Computed values

According to optB86b-vdW on r2SCAN geometries, the Rh(i) defect in IrSi (Pnma) (remark: not checked against measurements; it pushes an atom of Ir off its site) has a solution energy of Rh relative to bulk Rh of 1.61 eV.
At the r2SCAN + one-dimensional multiphonon theory with HSE06 coupling level, the N(O) defect in rhombohedral perovskite LaAlO3 (spin-polarized, total moment 1 μB at charge state +2 and 2 μB at charge state +1, not the lowest-energy structure but a metastable one at charge state +1) (remark: one charge is never the lowest (negative U); a lower electronic state was found; from an extrapolated curve; near or past the s-wave limit, so it only shows fast capture; such values missed their lab check badly, and real capture can be far faster) shows a direct multiphonon electron capture cross-section at room temperature, charge state +2 of 3.6e-14 cm².
At the PBEsol ΔSCF on r2SCAN+rVV10 geometries level, an F atom (in FN; bonded to N) of reacted NF3 (split into FN (on Ge and Si), F (on Si) and F (on Ge)) on Si0.5Ge0.5(100)(2×1) surface with one chlorine atom bonded to each end of every dimer (θ = 0.82 nm⁻²) (remark: one random arrangement of the alloy; other products may be lower; less sure, as electrons probably drifted into a level that the hole pulls down) shows an EB(F 1s) (adsorbate-free surface E_vac = 0, calibrated to one experimental line) of 690.88 eV.
According to HSE06 ΔSCF on r2SCAN geometries, an O atom (of a hydroxyl; neighbours In at 2.12 Å (which has 6 O), In at 2.26 Å (6 O); H at 0.976 Å; 0.98 Å from the defect) at interstitial H (charge +1; as a hydroxyl; nearest metals Ga at 2.5 Å, In at 2.6 Å, In at 2.7 Å, In at 2.8 Å and In at 2.8 Å) in amorphous indium gallium zinc oxide with an atomic ratio of In:Ga:Zn = 3:2:1 (remark: a learned potential made the glass; without the cell's charged background, about 0.2 eV higher per unit of positive charge) has a ΔEB(O 1s) with respect to the pristine-film O average of 1.11 eV.